First-principles data

We ran DFT-PBE on Sn substituting for Co in layered LiCoO2 (space group R-3m) (under +2% of biaxial strain in the (0001) plane, 1 in 13) and found that its net magnetic moment of the simulation cell (spin only) is 0.982 Bohr magnetons and its maximum spin magnetic moment on a single atom is 0.120 Bohr magnetons.

We ran DFT-r2SCAN on neutral V(Si) (site 10 of 13) in GeSi13 (space group R3m, rhombohedral) (42-atom simulation cell) (remark: doubtful) and found that its net magnetic moment of the simulation cell (spin only) is 0.123 Bohr magnetons and its maximum spin magnetic moment on a single atom is 0.019 Bohr magnetons.